Calculated properties

Calculations on Mn(Sc) (site 3 of 3) in YSc3AlN5 [Cm, #8] (1-in-9 replacement) with r²SCAN yield a ΔE_sub of 3.48 eV.
With SevenNet-l3i5 (machine-learned potential), we obtain for Sc3GaN4 [Pm-3m, #221] an E_mix (ref. ScN and GaN, both Fm-3m) of 13.38 meV/atom.
With r²SCAN, we obtain for Fe substituting for Sn in SnPtSe4 [P-3m1] (1 in 4) (remark: doubtful: it includes the strain energy of another functional's geometry) a ΔE_sub of 1.11 eV.
Calculations on MnCdV2O7 [C2, #5] with r²SCAN (remark: not the ground state) yield a polycrystalline P-wave velocity of 5.585 km s⁻¹, a v_t (polycrystal) of 2.660 km s⁻¹ and a Debye temperature from elastic wave velocities of 376.8 K.
Calculations on a (010)-oriented TaNbC2 surface [C2/m, #12] (d_slab = 7.9 Å) with PBEsol yield a work function Φ of 3.99 eV.
Calculations on a two-dimensional structure of TaSnSe4 [P2/m, #10] (1L) with PBE+D3(BJ) yield a cleavage energy E_cl of 0.45 J/m^2.
With PBEsol, we obtain for a (010)-oriented Si2As2O surface [Cmc21, #36] (d_slab = 12.6 Å) a surface energy γ of 0.66 J/m^2.
With rev-vdW-DF2, we obtain for a sheet of GeSb2Te4 [R3m] (1 layer) (remark: doubtful) an E_vac − E_CBM of 4.38 eV.
Calculations on a (010)-oriented Pb3Se2Te surface [C2/c, #15] (d_slab = 6.6 Å) with rev-vdW-DF2 yield a theoretical band gap of 0.00 eV.
With PET-MAD-S 1.6 (machine-learned potential), we obtain for TaTi3Si4 [Pmmm, #47] a K_0 of 139 GPa.
With PBEsol, we obtain for a (100)-oriented Ga2AsCl surface [Pmn21, #31] (d_slab = 7.9 Å) (remark: doubtful: the cells may differ in a second way, such as a distortion that only some of them made, so their differences needn't come from the stated change) a nearest-neighbor distance averaged over all atoms of 2.406 Å and a closest atom–atom distance of 2.335 Å.
With HSE06, we obtain for Ge3Sb2Se2STe3 [Cm, #8] a theoretical band gap of 0.64 eV.
Calculations on a neutral Sn vacancy in Cu6SnGe [Pmm2] (32-atom cell) with PBEsol yield an average outward displacement of the defect's nearest neighbors of -0.096 Å and a largest displacement magnitude among host-lattice atoms of 0.161 Å.
With PBEsol, we obtain for a (100)-oriented PbSnSe2 surface [P4/nmm, #129] (d_slab = 8.7 Å) an E_vac − E_CBM of 3.57 eV.
With r2SCAN0, we obtain for neutral Zr(Hf) in ZrHfS2Se2 [P-3m1, #164] (24-atom simulation cell) a theoretical max. energy gap near E_F of 1.741 eV and a theoretical energy gap between occupied and unoccupied states of 1.741 eV.
With LDA, we obtain for a (11-20)-oriented HfZr surface [P-6m2, #187] (d_slab = 6.4 Å) (remark: doubtful: it includes the strain energy of another functional's geometry) a surface energy γ of 2.15 J/m^2.
With HSE06@PBE, we obtain for a (110)-oriented HfSnS4 surface [Imma, #74] (d_slab = 10.2 Å) a VBM depth below vacuum of 6.83 eV.
With rev-vdW-DF2, we obtain for a (10-10)-oriented AuZn surface [P63/mmc, #194] (d_slab = 6.8 Å) (remark: doubtful: it includes the strain energy of another functional's geometry) a surface energy γ of 0.86 J/m^2.
With PBEsol, we obtain for the (010) surface of HfTiN [Cmmm] (14.9 Å film) an electronic DOS in a window of about ±0.2 eV centered on the Fermi energy of 0.758 states/eV per atom.
Calculations on a (001)-oriented Au4Cu surface [C2/m, #12] (d_slab = 17.5 Å) with EAM (force field) yield a surface energy γ of 1.36 J/m^2. Measurements on Cu0.2Au0.8 (alloy) find a mean surface energy of 1.14 J/m² (1123 K).
Calculations on a two-dimensional structure of bismuth tribromide (BiBr3) with HSEsol yield a VBM depth below vacuum of 8.02 eV.
With PBE, we obtain for W2Mo2SeTe7 [Pm, #6] (remark: doubtful: it includes the strain energy of another functional's geometry) an enthalpy of formation of -0.18 eV atom⁻¹.
Calculations on rock salt titanium monocarbide with rev-vdW-DF2 yield an electronic DOS in a window of about ±0.4 eV centered on the Fermi energy of 0.164 states/eV per atom.
With HSE06+D3(BJ), we obtain for Sn(Al) in aluminum antimonide (AlSb) [P3m1, #156] (1-in-18 replacement) (remark: doubtful) a total magnetic moment per cell of 1 μ_B.
Calculations on a (100)-oriented Al3P2As surface [Pmn21, #31] (d_slab = 5.9 Å) with PBE yield a nearest-neighbor distance averaged over all atoms of 2.373 Å, a film thickness t from the outermost nuclear positions of 4.530 Å and a closest atom–atom distance of 2.335 Å.
Calculations on a (010)-oriented surface of hafnium orthosilicate (HfSiO4) [Cmmm, #65] (d_slab = 6.5 Å) with PBEsol yield a VBM depth below vacuum of 7.35 eV.
With PBE, we obtain for the (110) surface of fluorite-type CoSi2 [Fm-3m] (3.8 Å film) an electronic DOS in a window of about ±0.2 eV centered on the Fermi energy of 0.647 states/eV per atom.
Calculations on B2Nb2SO7 [Cm, #8] with MACE-MPA-0 (machine-learned potential) yield a G_VRH of 63.22 GPa, a VRH-averaged elastic modulus E of 162.7 GPa, a highest Γ-point phonon frequency of the simulation cell of 984.8 cm^-1, an E_mix (ref. BNbO4 and BNbS4, both I41/amd) of 144.1 meV/atom, a VRH Poisson's ratio of 0.287 and a polycrystalline P-wave velocity of 6.876 km s⁻¹.
Calculations on Au substituting for Ni in Co3Ni2Si10 [R-3m] (25% Au) with r2SCAN+rVV10 yield an electronic DOS in a window of about ±0.4 eV centered on the Fermi energy of 0.234 states/eV per atom.
Calculations on a (100)-oriented VTiO4 surface [Cmmm, #65] (d_slab = 13.0 Å) with PBE yield a work function Φ of 5.64 eV.
With MACE-MPA-0 (machine-learned potential), we obtain for neutral v(Sc) (site 1 of 3) in Sc7AlN8 [Cmmm, #65] (32-atom host supercell, chemical potentials taken from the elemental phases) an E_form of 8.38 eV.
Calculations on the (010) surface of SiGe [Ama2] (22.2 Å film, hydrogen-capped) with PBEsol yield a VBM depth below vacuum of 4.50 eV.